Simulation summary

Formula, Symmetry, measured, Functional, Heat of formation [eV/atom]
Al1 O2 Rb1, "Fd-3m, #227", -, r2SCAN, -2.77
rhombohedral Cr2Se3, "R-3, #148", "Cr2Se3 (γ): formation enthalpy = -246.7 kJ/mol (298.15 K, from Gibbs energy at 453 K and calorimetric entropies, electrochemical cell)", r2SCAN, -0.83
O4 Sn1 Zn2, "P4122, #91", -, HSEsol, -1.67
B2 Na2 O10 Sc2 Te1, "P21/c, #14", -, r2SCAN, -2.58